Formula, Symmetry, System, measured, Theory, Remark, Result
Na2BeS2, #15, "O substitutional on S, 1-in-12 replacement", -, hybrid DFT (HSE06), -, calculated largest gap near E_F 4.245 eV; calculated occupied-unoccupied gap 4.245 eV
NaNiO2, #59, "(100) slab, film thickness 7.0 Å", -, DFT-PBEsol, doubtful, E_surf 2.15 J/m2
Sr2ScSbO6, #87, -, -, DD-r²SCANH, -, calculated largest gap near E_F 6.947 eV; calculated occupied-unoccupied gap 6.947 eV
FeIr2Pt, I-4m2, -, -, DFT-PBEsol, -, v_L (polycrystal) 5.068 km s⁻¹; polycrystalline transverse sound velocity 2.808 km s⁻¹; Debye temperature from elastic constants 389.2 K
Pd4Au3Al, I4/mmm, -, -, PET-OMat-S (machine-learned potential), -, bulk elastic modulus 150 GPa
NbWMo2Se8, #44, "neutral vacancy on the Se sublattice (site 3 of 4), 24-atom supercell", -, optB88-vdW, -, DOS within ~0.4 eV of E_F 0.389 states/eV per atom
PtTe, #166, -, -, HSE06+D3(BJ), -, DOS within ~0.4 eV of E_F 0.359 states/eV per atom
BaPd2Ga, #194, -, -, DFT-PBEsol, -, volume 22.9 Å³ per atom
Ti3Mo2Al, #123, "(110) slab, film thickness 9.1 Å", -, DFT (r2SCAN), -, work function Φ 4.58 eV
Tm, #225, -, Tm (phase not stated): saturation moment per atom = 7.14 μB (ferromagnetic moment at about 0 K), DFT-PBEsol, -, magnetization M 1.00 μB per atom
413 MAX phase Ti4AlN3, -, "Pb substitutional on Al, x_Pb = 12.5%", -, DFT (r2SCAN), -, calculated occupied-unoccupied gap 0.000 eV
Mg14MnBi, #187, "neutral Mn self-interstitial, 32-atom supercell", -, DFT-PBEsol, -, DOS within ~0.4 eV of E_F 0.506 states/eV per atom; maximum local spin moment 3.721 Bohr magnetons
Rb2KCoH6, #225, "(110) slab, film thickness 11.7 Å", -, hybrid DFT (HSE06), -, calculated band gap 3.03 eV
FePd5, -, "(010) film, about 11 Å thick, with Ni for the outermost Pd", -, DFT (r2SCAN), -, spin polarization near the Fermi level -65.61 %; maximum local spin moment 3.407 Bohr magnetons
HfZr2N, R-3m, "(11-20) surface, 4.8 Å film", -, DFT (r2SCAN), -, mean distance to the closest neighbouring atom 2.342 angstrom; distance between the top and bottom atomic planes of the slab 3.118 angstrom; minimum interatomic distance 2.072 angstrom
MnCo2Ni2Pt3, #8, -, -, MACE-MPA-0 (machine-learned potential), -, bulk elastic modulus 198 GPa
CaTi2Ga4, #139, -, -, hybrid DFT (HSE06), -, formation energy -0.46 eV per atom
Mg5Cd3S8, P-4, "neutral Cd-on-Mg antisite (site 4 of 4), 32-atom cell, from the pure elements", -, WC, doubtful: it includes the strain energy of another functional's geometry, E_f 1.61 eV
Hf2Se3, #11, "(110) slab, film thickness 12.7 Å", -, DFT-PBEsol, -, DOS within ~0.2 eV of E_F 0.438 states/eV per atom
InSnTe, R-3m, "sheet, 2 layers", -, HSEsol, -, calculated band gap 0.63 eV
Sn2SSe3, #31, "ultrathin sheet, number of layers: 1", -, r²SCAN+D3(BJ), doubtful, conduction band minimum below the vacuum level 5.19 eV
Ra2CaBi2, #9, -, -, LC-ωPBE, -, calculated largest gap near E_F 5.020 eV; calculated occupied-unoccupied gap 5.020 eV
CrNi5, Amm2, -, -, MACE-MPA-0 (machine-learned potential), -, bulk elastic modulus 202 GPa
IrCoCu2Al6, P3m1, "Ni substituting for Cu (next to 8 Al and 3 Co), 12.5% Ni", -, r²SCAN+rVV10, -, DOS within ~0.4 eV of E_F 0.288 states/eV per atom
TiIrRhIn, #119, "Mg substitutional on In, 1-in-8 replacement", -, DFT-PBEsol, -, DOS within ~0.4 eV of E_F 0.323 states/eV per atom
Rb2In2As2O, #12, "(010) slab, film thickness 10.7 Å", -, BEEF-vdW, -, E_vac − E_VBM 4.18 eV
Fr5AuBr4, #139, "(100) slab, film thickness 5.2 Å", -, hybrid DFT (HSE06), -, conduction band minimum below the vacuum level 1.37 eV
Ni8N, Fm-3m, "(111) surface, 8.2 Å film", -, HISS, -, magnetization M 0.74 μB per atom
Mg2ZrTiNi4Bi4, #82, -, -, DFT (r2SCAN), -, formation energy -0.37 eV per atom
PdNi2, P-3m1, -, -, r²SCAN+rVV10, doubtful: it includes the strain energy of another functional's geometry, formation energy 0.07 eV per atom
Mn2Co3Ga, #164, -, -, GAM, -, DOS within ~0.4 eV of E_F 1.071 states/eV per atom; spin polarization near the Fermi level -13.37 %; maximum local spin moment 3.087 Bohr magnetons
WMo3N2, #115, "neutral vacancy on the N sublattice (next to 2 Mo and 4 W), 24-atom supercell", -, HSE12s, -, DOS within ~0.4 eV of E_F 0.478 states/eV per atom